Computed values

Formula  Space group  Case  Method  Remark  Result
ordered In0.75Ga0.25  Pm-3m  -  HISS+SOC  -  calculated band gap E_g 0.0 eV
CoPdCu2N  P4/mmm  -  SCAN+rVV10  -  atomic volume 11 Å^3/atom
SnAlTiPbO6  Pm  -  OFR2  -  calculated band gap E_g 0.0 eV
half-Heusler BiIrHf  -  -  sX-LDA  -  calculated band gap E_g 0.0 eV
CdSr2O3  Imm2  +1.6% biaxial strain in the (001) plane  OFR2  -  atomic volume 16 Å^3/atom
Pb2AlNbO6  Pmm2  -  DFT-PBEsol  doubtful  m_e* 1.03 m_0
InZrSc  P63/mmc  -  WC  doubtful: it includes the strain energy of another functional's geometry  formation energy per atom -0.3 eV/atom
Al6GaSb7  I-4m2  -  r2SCAN+rVV10  -  formation energy per atom -0.2 eV/atom
InNi4Sc  Cmmm  -  DFT-PBEsol  -  average DOS within approximately ±0.2 eV of the Fermi level 0.765 states/eV per atom
GaIn6AlN8  P3m1  -  PET-OMAD-S (machine-learned potential)  -  atomic volume 14 Å^3/atom
Ag2Pt5Pd  Immm  +1.6% uniaxial strain along [001]  DFT-PBEsol  -  average DOS within approximately ±0.2 eV of the Fermi level 0.949 states/eV per atom; strain energy 1.963 meV atom⁻¹; uniaxial normal stress (compression negative) 2.546 GPa
VFeCoSn  F-43m  -  PBEsol+DMFT  -  maximum PM-phase persistent d-shell moment 1.005 μB; maximum short-time (τ = 0) d-shell moment 1.905 μB; mass enhancement factor 2.425
Al3PAs2  Imm2  at 8 GPa  DFT (r2SCAN)  -  maximum distance from Al to its first-shell neighbors 2.388 angstrom; volumetric strain -7.967 %
Sn7Ge4Si  P3m1  +2.4% biaxial strain in the (0001) plane  MACE-MPA-0 (machine-learned potential)  -  strain energy 7.653 meV atom⁻¹; mean in-plane stress σ_∥ (positive = tensile) 1.640 GPa
Sc2NiO  R3m  -  hybrid DFT (HSE06)  -  lowest zone-center optical phonon frequency (negative if imaginary) 145.6 cm-1
CaS3  Aea2  -  GAM  -  lowest zone-center optical phonon frequency (negative if imaginary) -31.51 cm-1; mean electronic dielectric constant ε_∞ 4.988; directionally averaged long-wavelength refractive index 2.233
Mg3HgS4  Cmmm  -  TPSS  -  atomic volume 19 Å^3/atom
Zn2Cd2MgTe5  I-4m2  -  DFT-PBEsol  -  m_e* 0.09 m_0
AlGa2InN2As2  Pm  at 2 GPa  hybrid DFT (HSE06)  -  calculated band gap E_g 0.0 eV
Ru2LaSiAs  I4mm  -  PET-OMAD-S (machine-learned potential)  without LO-TO splitting  highest Γ-point phonon frequency 373 cm-1
Ba2Te2SeS  P1  +2.4% biaxial strain in the (001) plane  vdW-DF  -  strain energy 6.176 meV atom⁻¹; mean in-plane stress σ_∥ (positive = tensile) 1.005 GPa
AlAuZr  F-43m  -  rMGGAC  -  calculated lowest direct band-gap energy E_dir 0.660 eV
PdBaPO6  P312  -  hybrid DFT (HSE06)  -  lowest zone-center optical phonon frequency (negative if imaginary) 91.05 cm-1
CdBe3S3Se  Pmm2  -  HSE06+BSE  -  index of refraction at 589 nm (excitons included) 2.520